Calculated properties

Task: estimate the hybrid DFT (HSE06) result for an added P atom (bonded to 1 Si at 2.33 Å and 2 Ge at 2.35 Å; 0.5 Å into the Si0.75Ge0.25 from the Si0.75Ge0.25/SiO2 interface at the channel's lower face) at a Si dangling bond (backed by two Ge and one Si) with P in place of the Si (charge 0; 0.5 Å into the Si0.75Ge0.25 from the Si0.75Ge0.25/SiO2 interface at the channel's lower face) in a stack of HfO2/SiO2/Si0.75Ge0.25(001) (channel strained to Si) (remark: one small model of the interface; the alloy is an ordered stand-in).
Answer: IAO atomic charge of phosphorus in the electronic ground state -0.24 e

Task: estimate the hybrid DFT (HSE06) result for an added P atom (bonded to 3 Si at 2.29 to 2.31 Å; 0.6 Å into the Si from the interface) at a Si dangling bond (backed by three Si, a model of the Pb1 centre) with P in place of the Si (charge 0; 0.6 Å into the Si from the interface) in a stack of SiO2-covered Si(001) (remark: one small model of the interface).
Answer: IAO atomic charge of phosphorus in the electronic ground state -0.34 e